{"compound": "ScPtPd₂ intermetallic", "space_group": "P4/mmm, no. 123", "method": "SevenNet-0 (machine-learned potential)", "arithmetic mean of the Voigt and Reuss shear moduli [GPa]": 42.54, "Young's modulus (Voigt–Reuss–Hill average) [GPa]": 116.4, "elastic modulus C11 [GPa]": 190.3, "elastic modulus C12 [GPa]": 129.0, "elastic modulus C13 [GPa]": 120.4, "elastic modulus C33 [GPa]": 207.0}